Calculated properties

Task: estimate the r2SCAN+rVV10 result for one Xe atom in amorphous Si28B24N54C8H10 cell representing SiBCN with 8 at.% H (deepest energy well in a single cell, centered 3 Å from the closest atom of the undisturbed matrix, with a closest contact of 3.03 Å between Xe and H) (remark: not checked against measurements; the glass is a bond-switching model).
Answer: solution energy (from the free gas, negative if bound) -0.23 eV and zero-point correction to the solution energy 0.01 eV

Task: estimate the DFT-HSE06 result for a threefold-coordinated C adatom atop a second-layer C, bonded to three Si and carrying a dangling bond, near the nitridated SiO2/4H-SiC interface on the polar faces (0.5 Å into the amorphous SiO2 from interface 1, the Si face, (0001), of 4H-SiC against nitrided SiO2, total charge +1, reaction: C-H → bare C + H in a nearby bond) (remark: one path at one site in one model; the bonds that change differ from those named; an end point may not be fully relaxed; the path dips below its end; this method missed its lab check).
Answer: reaction energy (final less initial state) 2.09 eV

Task: estimate the PW6B95-D3(BJ)//ωB97X-D3(BJ) result for the gas-phase abstraction Rh(EtCp)(CO)2 + H → Rh(cyclo[C(CHCH3)CHCHCHCH])(CO)2 + H2 (remark: the same calculation in ωB97M-V missed its lab check on activation energies).
Answer: activation enthalpy at 298 K (from separated reactants, doublet path) 11.9 kJ/mol

Task: estimate the LC-ωPBE-D3(BJ)/SMD//B3LYP-D4 result for peroxyacetic acid/HF oxidation of the Si-Si bond in the silicon cluster model SiH2(OH)-SiH3, in water (multi-step oxidation pathway, 3 extra explicit waters, 1 mol L⁻¹ pre-associated etchant) (remark: this method missed its lab check).
Answer: Gibbs energy barrier at 25 °C (largest rise from the reactants or any minimum reached first) 98.9 kJ/mol and log10 of the Eyring rate per bond in s⁻¹ (25 °C, 1 mol/L of preassociated etchant) -4.5

Task: estimate the RPBE on rescaled rev-vdW-DF2 geometries result for Br in place of one Si atom in the top plane of the Co/Si-terminated CoSi2(110) surface (Br relaxes off the site) (remark: the same calculation in rev-vdW-DF2 missed its lab check on pure metals).
Answer: substitution energy (Br taken from gaseous HBr minus ½ H2, Si returned to solid Si) 0.32 eV and segregation energy (from the like site 3.8 Å deep, negative if this site is favored) -3.43 eV

Q: What does RPBE on r2SCAN geometries give for the Be_W defect in W (Im-3m) (remark: not checked against measurements)?
A: The solution energy (against bulk Be) is 1.01 eV.

Task: estimate the HSE06 on r2SCAN geometries result for an O atom (bonded to 3 Ga; 2.69 Å from the defect) at an O vacancy holding two H (charge 0; as two H on metals; the missing O was bonded to 3 Ga; nearest metals Ga at 1.6 Å, Ga at 2.0 Å, Ga at 2.1 Å, Ga at 3.0 Å and Ga at 3.6 Å) in non-crystalline Ga2O3 (remark: such values missed their lab check; a learned potential made the glass).
Answer: quadrupole coupling C_Q of ¹⁷O 4.90 MHz

Q: What does r2SCAN molecular dynamics give for the Si recoil in Si3N4 (β-Si3N4 lattice, 182 atoms, T = 0 K, primary knock-on atom with 4 bonds to N, launched about 3° off [0001] at 31° to the vector to a bonded neighbour, aimed to miss the Si atom 2.9 Å ahead by 0.1 Å) (remark: not checked against measurements; from the kinematics of one head-on collision with a free atom)?
A: The minimum Xe ion energy to give the threshold recoil (for any lasting damage) is 176 eV and the minimum electron energy to give the threshold recoil (for any lasting damage) is 752 keV.

Task: estimate the r2SCAN on HSE06 geometries result for Cl_O–La_Zr in monoclinic ZrO2 (charge +1, spin 1/2, on the O site with 3 Zr at a mean 2.09 Å, about C1 symmetry, nucleus: O with 3 Zr at 2.22 to 2.32 Å and 1 Cl at 2.35 Å, with the most spin) (remark: this charge is never the stable one; in a test radical the isotropic part was over 25% off the all-electron value).
Answer: isotropic ¹⁷O hyperfine coupling a -91.4 MHz and axial ¹⁷O hyperfine coupling b (A∥ = a + 2b) -109 MHz

Q: What does PBEsol ΔSCF on r2SCAN+rVV10 geometries give for a C atom (in C2H4; bonded to 2 H and C, and to Ge of the surface) of reacted C2H4 (inserted into a surface Ge-Si bond) on Cl-terminated Si0.5Ge0.5(100)-(2×1) (one Cl per dimer atom) (adsorbed at an areal density of 0.82/nm²) (remark: one random arrangement of the alloy; other products may be lower)?
A: The core-level C 1s binding energy (from the vacuum level of the adsorbate-free surface, calibrated to one measured line) is 289.72 eV.

Q: What does r2SCAN ΔSCF on r2SCAN+rVV10 geometries give for an N atom (in H3N2; bonded to H and N, and to Ge of the surface) of the adsorbed product of the step N2H4 → NHNH2* + H* (N2H4 dissociates at a bond to H) on bare Ge(100) slab with p(2×2) dimer buckling (adsorbed at an areal density of 0.78/nm²) (remark: the product may have lower forms)?
A: The core-level N 1s binding energy (from the vacuum level of the adsorbate-free surface, calibrated to one measured line) is 404.09 eV.

Task: estimate the RPBE//rev-vdW-DF2 result for AlH(CH3)2* → Al(CH3)2* + H* on RuAl(100), Al-terminated, 1.9 PF3 nm⁻² precoverage (slab area 1.07 × 10⁻¹⁴ cm² per cell) (remark: this method puts whole depositions too far uphill; it may split as it lands).
Answer: reaction energy (each species adsorbed separately) 0.47 eV

Q: What does RPBE give for N diffusion along the coincidence interface of Mo(110) with N-terminated TiN(111) (matched at 14:13 surface cells, rotated by 0.8°, TiN strained by 0.2% and -2.7%) (remark: the same calculation in r2SCAN missed its lab check; an idealized interface)?
A: The migration barrier of the interstitial N (along [-111]) is 1.94 eV and the migration barrier of the interstitial N (along [1-12]) is 1.94 eV.

Q: What does r2SCAN with semicore states give for an O atom (bonded to 4 In at 2.10 to 2.49 Å) (the higher in coupling of 2 such) in non-crystalline In2O3 (quenched structure 6, no defects) (remark: such values missed their lab check; a learned potential made the glass)?
A: The quadrupole coupling C_Q of ¹⁷O is 3.39 MHz.

Q: What does PBEsol ΔSCF on r2SCAN+rVV10 geometries give for an Al atom (in C4H10AlO; bonded to O and C, and to 2 O of the surface) of the adsorbed product of the step O-H* + AlMe2(OiPr) → O-AlMe(OiPr)* + CH4 on hydroxylated (001) face of anatase-phase TiO2 bearing 4.7 terminal OH groups per square nanometer (adsorbed at an areal density of 0.78/nm²) (remark: its lab check passed, but had no case like this; the real surface's full reconstruction is left out; its calibration, in a metal, may not carry over; the product may have lower forms)?
A: The core-level Al 2p3/2 binding energy (from the vacuum level of the adsorbate-free surface, calibrated to one measured line) is 78.62 eV.

Task: estimate the B3LYP-D4/C-PCM result for the cleavage of the Si-N bond in Si(OH)3-NHSi(OH)3 (Si3N4 cluster model) by aqueous HF in the presence of HCl (3 extra explicit H2O, [preassociated etchant] = 1 M, associative mechanism) (remark: this method missed its lab check; ωB97M-V's Si-N barriers are far below those from measured etch rates).
Answer: Gibbs energy rise at 25 °C (between the two points that set ωB97M-V's barrier) 12.7 kJ/mol

Q: What does DD-RSH-CAM give for the Sr_In defect in zincblende InSb (remark: this method missed its lab check)?
A: The highest stable charge is 0.00 e and the lowest stable charge is -1 e.

Q: What does DLPNO-CCSD(T)/CBS//B3LYP-D4 plus ωB97M-V/SMD solvation give for the aqueous reaction H3PO4 + In(OH)2(NHInCl2(H2O))(H2O) → P(O)(OH)2(OInCl2(H2O)) + In(OH)2(NH2)(H2O) (1 M undissociated species in pure water, implicit solvent only) (remark: checked against only a few measurements)?
A: The Gibbs energy of reaction at 25 °C is -31.0 kJ/mol.

Q: What does DFT-HSE06 give for interstitial O near the interface of SiO2 on Si0.5Ge0.5(001) strained to Si (0.1 Å into the Si0.5Ge0.5 from interface 1, bonded to 2 Si at charge 0, bonded to 2 Si at charge -2) (remark: one site in one model; its rebonding leaves an atom further out short of a bond)?
A: The net spin moment (charge state -1) is 1 μB, the length of the O atom's shortest bond, to Si (charge state -1) is 1.649 Å, the intrinsic atomic orbital (IAO) charge of the O atom (charge state -1) is -0.91 e and the largest Hirshfeld spin of one atom, on Si (charge state -1) is 0.49 μB.

Q: What does TASK give for interstitial O in the near-interface region of the Al2SiO5/GaN(0001) system (4.6 Å into amorphous Al2SiO5 from interface 2 (N face, (000-1), of GaN against Al2SiO5), bonded to 2 Al + 1 O at charge 0 and to 2 Al at charge -2) (remark: one site in one model; shallow levels aren't counted; includes a wider rearrangement of the stack; the defect moves or rebonds away from this site; its depth differs with its charge)?
A: The stable charge with the Fermi level at the VBM of GaN is 0.00 e and the stable charge with the Fermi level at the CBM of GaN is -2 e.

Task: estimate the DD-r2SCAN result for Zn_Al–V_O in sapphire (Al2O3) (minimum-energy configuration at every charge state) (remark: the supercell may bias an open shell's anisotropy; not checked against measurements).
Answer: slope of the formation energy with tensile biaxial strain in the (001) plane (charge 0) -95 meV/%, slope of the formation energy with tensile strain under uniaxial stress along [100] (charge 0, minimum over orientations) -68 meV/% and slope of the formation energy with tensile strain under uniaxial stress along [100] (charge 0, maximum over orientations) 7 meV/%

Q: What does PW6B95-D3(BJ)//ωB97X-D3(BJ) give for the gas-phase ligand exchange NbCp(CO)4 + Al(CH3)3 → Nb(CH3)(CO)4 + Al(CH3)2Cp (remark: not checked against measurements)?
A: The reaction enthalpy at 298 K is 241.6 kJ/mol.

Task: estimate the r2SCAN ΔSCF on r2SCAN+rVV10 geometries result for a surface Ta atom (bonded to 5 N, and to Cl of the adsorbate; 0.7 Å below the adsorbate-free surface's top heavy atom; one of 2 alike) beside intact adsorbed MoOCl4 on bare cubic TaN(100), distorted (coverage 0.65 per nm²) (remark: its lab check passed, but had no case like this; the thin slab distorts; the surface is metastable, as it has a lower form; partly dissociated, with a bond stretched by over 18%; the slab is probably too thin, so it may be 0.4 eV off; its calibration, in a metal, may not carry over; at best metastable, as a reacted form is lower).
Answer: core-level Ta 4f7/2 binding energy (from the Fermi level, calibrated to one measured line) 24.10 eV

Q: What does PBE0-D3(BJ)//ωB97X-D3(BJ) give for the gas-phase oxygen transfer Mo(CH2CHCHCH2)2 + N2O → MoO(CH2CHCHCH2)2 + N2 (remark: the same calculation in ωB97M-V missed its lab check on activation energies; a far lower saddle may exist)?
A: The activation enthalpy at 298 K (from separated reactants, triplet path) is -29.2 kJ/mol.

Q: What does r2SCAN-D4//rev-vdW-DF2 give for gaseous Hf2(C6H15NSi)2(NMe2)4 in the saturated vapor over solid Hf2(C6H15NSi)2(NMe2)4 (C6H15NSi has SMILES CC(C)(C)[Si](C)(C)[N-2]) (P21/c molecular crystal with 2 formula units in the primitive unit cell) (remark: the same calculation in rev-vdW-DF2 missed its lab check on differences between like compounds; melting and decomposition are ignored; this method overstates metal-organics' vapor pressures, on average over tenfold)?
A: The mole fraction (at the temperature where the vapor pressure is 1 Torr) is 1.

Q: What does r2SCAN+rVV10 give for a C atom (in C5O5W; bonded to O and W; C-O 1.14 Å, C-W 2.05 Å) of the adsorbed product of the step W(CO)6 → W(CO)5* + CO* on clean Pt(111) surface (adsorbed at an areal density of 0.94/nm²) (remark: the program warned about the relaxation's electronic state; the product may have lower forms)?
A: The height above the adsorbate-free surface's top heavy atom is 2.7 Å.

Task: estimate the DFT-r2SCAN result for SiO2 (P4_2/mnm) (rutile-type, pulled along [001] with all other stress components at zero).
Answer: transverse strain (along [100], at 1% tensile strain) -0.3 %, transverse strain (along [100], at 2.5% tensile strain) -0.7 %, transverse strain (along [100], at 5% tensile strain) -1.4 %, transverse strain (along [100], at 7.5% tensile strain) -2.0 %, transverse strain (along [100], at 10% tensile strain) -2.6 % and transverse strain (along [100], at 12.5% tensile strain) -3.1 %

Q: What does DFT-HSE06 give for interstitial O in amorphous In-Ga-Zn oxide (In:Ga:Zn = 3:2:1) (mean over sites) (remark: a learned potential made the glass; not checked against measurements; it may sooner change its charge at most sites; a lower hop is often missed)?
A: The lowest single-hop barrier (charge 0, the O-O bond passes to another pair of O) is 1.45 eV.

Q: What does DFT-r2SCAN give for the W_i defect in cubic Sc2O3?
A: The Bader charge of the W atom (defect charge +6) is 3.02 e, the Bader charge of the W atom (defect charge +5) is 2.68 e, the Bader charge of the W atom (defect charge +4) is 2.33 e, the Bader charge of the W atom (defect charge +3) is 1.86 e, the Bader charge of the W atom (defect charge +1) is 1.19 e and the Bader charge of the W atom (defect charge 0) is 0.81 e.

Q: What does DFT (LDA) give for polar orthorhombic (Pca21) Hf0.75Zr0.25O2 with Ti on 3.12% of the cation sites (stress-free, one quasi-random Hf23Zr8TiO64 cell, single domain, axis 1 the long one and 3 along the polarization as counted from fluorite) (remark: not checked against measurements)?
A: The elastic constant C44 is 93 GPa, the elastic constant C55 is 98 GPa and the elastic constant C66 is 140 GPa.

Q: What does DFT-HSE06 give for Zn_Si–Co_i in diamond cubic Si (minimum-energy configuration at every charge state) (remark: the spin is unsure)?
A: The lowest principal value of the elastic dipole (positive if it expands the crystal) (charge 0) is -1.7 eV, the middle principal value of the elastic dipole (positive if it expands the crystal) (charge 0) is 4.6 eV and the highest principal value of the elastic dipole (positive if it expands the crystal) (charge 0) is 7.6 eV.

Q: What does r2SCAN-D4//ωB97X-D3(BJ) give for the gas-phase dissociation Cr(CO)4(NMe3) → Cr(CO)4 + NMe3 (remark: not checked against measurements)?
A: The bond dissociation energy at 0 K is 1.58 eV.